Computed values

Calculations on H at the Σ3 (112)[1-10] symmetric tilt grain boundary (coherent twin) in bcc W (areal solute density 1.36 atoms/nm²) with GGA-PBEsol (remark: the same calculation in r2SCAN missed its lab check) yield a segregation energy from its most stable site in bulk W (negative if bound) (most stable site) of -0.67 eV.